When NaTe2Tl [P-6m2, no. 187] is calculated with r2SCAN+rVV10, the mass per unit volume is 5.72 g/cc, the energy above the lowest-energy combination of other phases is 57 meV per atom, the cohesive energy of the solid is 2.64 eV atom⁻¹ and the density of states at the Fermi level is 0.01 per eV per atom.
When orthorhombic GeS [Pnma] is calculated with HSE06, the calculated band gap is 1.7 eV. In the lab, it shows a band gap of 1.7 eV (approximate value).